Calculated properties

[PET-OMat-S (machine-learned potential)] HfZrCo6B (space group P4mm), -3.6% biaxial strain in the (100) plane, other dimensions held: strain energy = 48.45 meV/atom, average in-plane stress (tensile positive) = -19.66 GPa
[r²SCAN] ordered Sc₀.₅In₀.₅N (space group P4/mmm), +2.25% [100]/[001] shear strain: strain energy = 2.691 meV/atom, tangential stress = 3.176 GPa
[LDA] In5AlN6 (space group P-4m2), +2.25% biaxial strain in the (001) plane: strain energy = 6.090 meV/atom, average in-plane stress (tensile positive) = 2.971 GPa
[PET-MAD-S 1.6 (machine-learned potential)] CdMg₅Te₆ (space group C2), under uniaxial strain of +2% in the [010] direction: strain energy = 2.153 meV/atom, stress along the uniaxial loading direction (positive for tension) = 1.220 GPa